[GGA-PBEsol] Nb₂Hf₃O₁₀ (space group I4/mmm), +1.2% biaxial strain parallel to (001): V/N = 10.5 Å3/atom